First-principles data

At the r2SCAN+U level, manganese zirconium oxide (MnZrO<sub>3</sub>) (R3c) shows a formation energy of -3.1 eV per atom.

According to r2SCAN, samarium nickel oxide (SmNiO<sub>3</sub>) (Pnma) has a formation energy of -2.5 eV per atom.